Simulation summary

## TbSbO4 in P-1, (10-2) surface
DFT (r2SCAN) results
surface energy: 1.4 J/m2

## LiZn3Ga in Cmcm, (001) surface
DFT (r2SCAN) results
surface energy: 0.7 J/m2